Simulation summary

[HSE06 on r2SCAN geometries] InGaZnO4 in the amorphous phase, H atom (neighbours Zn at 1.58 Å (which has 4 O), Zn at 1.90 Å (4 O); nearest O at 2.32 and 2.70 Å) at an O vacancy with one H 2.7 Å away (charge -1; as H on metal; the missing O was bonded to 1 In and 3 Zn; the metals nearest to the vacant site are In at 1.4 Å, Zn at 2.2 Å, Zn at 2.4 Å, Zn at 3.0 Å and In at 3.2 Å) (remark: such values missed their lab check, which had only other elements; a learned potential made the glass; metals trap two of the electrons, and in HSE06 such forms are almost never as stable as charge +1; includes a lasting rearrangement of the glass): C_Q(²H) = 0.078 MHz, quadrupolar asymmetry parameter ηQ = 0.14
[HSE06 on r2SCAN geometries] amorphous 2:1:3 indium-gallium-zinc oxide, H atom (neighbours Zn at 1.59 Å (which has 3 O), In at 2.19 Å (5 O); nearest O at 2.51 and 2.69 Å) at an O vacancy holding two H (charge 0; as two H on metals; the missing O was bonded to 1 Ga and 3 Zn; nearest metals Zn at 1.9 Å, Zn at 2.0 Å, Zn at 2.5 Å, Ga at 3.2 Å and Zn at 3.3 Å) (remark: such values missed their lab check, which had only other elements; a learned potential made the glass): C_Q(²H) = 0.057 MHz, quadrupolar asymmetry parameter ηQ = 0.30
[LAK on r2SCAN geometries] amorphous 1:3:6 indium-gallium-zinc oxide, H atom (neighbours Zn at 1.71 Å (which has 3 O), Zn at 1.76 Å (4 O), Zn at 1.93 Å (4 O); nearest O at 2.40 and 2.54 Å) at interstitial H (charge -1; as H on metal; nearest metals Zn at 1.7 Å, Zn at 1.8 Å, Zn at 1.9 Å, Zn at 2.4 Å and Ga at 3.1 Å) (remark: such values missed their lab check, which had only other elements; a learned potential made the glass; usually not the lowest form at this charge; includes a lasting rearrangement of the glass): C_Q(²H) = 0.037 MHz, quadrupolar asymmetry parameter ηQ = 0.85
[DFT-r2SCAN] indium gallium oxide (amorphous, 1 In per 2 Ga), H atom (of a hydroxyl; nearest O at 0.979 and 2.08 Å; its O has Ga at 1.96 Å (which has 5 O), In at 2.18 Å (6 O), In at 2.60 Å (4 O)) at interstitial H (charge -1; as a hydroxyl; nearest metals Ga at 2.5 Å, In at 2.7 Å, Ga at 3.1 Å, In at 3.2 Å and Ga at 3.2 Å) (remark: such values missed their lab check, which had only other elements; a learned potential made the glass; the structure isn't a minimum in HSE06; metals trap two of the electrons, and in HSE06 such forms are almost never as stable as charge +1; includes a lasting rearrangement of the glass): C_Q(²H) = 0.255 MHz, quadrupolar asymmetry parameter ηQ = 0.06
[DFT-r2SCAN] indium zinc oxide (amorphous, 1 In per 2 Zn), H atom (neighbours Zn at 1.68 Å (which has 3 O), In at 1.96 Å (4 O); nearest O at 2.87 and 2.93 Å) at an O vacancy holding one H (charge +1; as H on metal; the missing O was bonded to 2 In and 2 Zn; nearest metals Zn at 1.9 Å, In at 2.3 Å, Zn at 2.6 Å, In at 2.7 Å and Zn at 3.1 Å) (remark: such values missed their lab check, which had only other elements; a learned potential made the glass): C_Q(²H) = 0.040 MHz, quadrupolar asymmetry parameter ηQ = 0.79
[LAK on r2SCAN geometries] amorphous In-Ga-Zn oxide (In:Ga:Zn = 10:1:1), H atom (of a hydroxyl; nearest O at 0.983 and 1.89 Å; its O has In at 2.25 Å (which has 6 O), In at 2.27 Å (6 O), In at 2.28 Å (6 O)) at interstitial H (charge +1; as a hydroxyl; nearest metals In at 2.8 Å, In at 2.9 Å, In at 2.9 Å, In at 3.0 Å and In at 3.0 Å) (remark: such values missed their lab check, which had only other elements; a learned potential made the glass; includes a lasting rearrangement of the glass): C_Q(²H) = 0.241 MHz, quadrupolar asymmetry parameter ηQ = 0.00
[HSE06 on r2SCAN geometries] amorphous 2:3:1 indium-gallium-zinc oxide, H atom (neighbours In at 1.82 Å (which has 4 O), Ga at 1.85 Å (4 O); nearest O at 2.43 and 2.45 Å) at interstitial H (charge -1; as H on metal; nearest metals In at 1.8 Å, Ga at 1.9 Å, In at 2.5 Å, Zn at 2.6 Å and In at 3.2 Å) (remark: such values missed their lab check, which had only other elements; a learned potential made the glass; usually not the lowest form at this charge): C_Q(²H) = 0.058 MHz, quadrupolar asymmetry parameter ηQ = 0.44
[HSE06 on r2SCAN geometries] gallium zinc oxide (amorphous, 5 Ga per 1 Zn), H atom (of a hydroxyl; nearest O at 1.089 and 1.32 Å; its O has Ga at 1.82 Å (which has 4 O), Ga at 1.85 Å (4 O)) at an O vacancy with two H 2.7 and 4.2 Å away (charge +2; as one H on metal and a hydroxyl; the missing O was bonded to 3 Ga; the metals nearest to the vacant site are Ga at 2.0 Å, Ga at 2.1 Å, Ga at 2.4 Å, Ga at 2.8 Å and Ga at 3.4 Å) (remark: such values missed their lab check, which had only other elements; a learned potential made the glass): C_Q(²H) = 0.072 MHz, quadrupolar asymmetry parameter ηQ = 0.34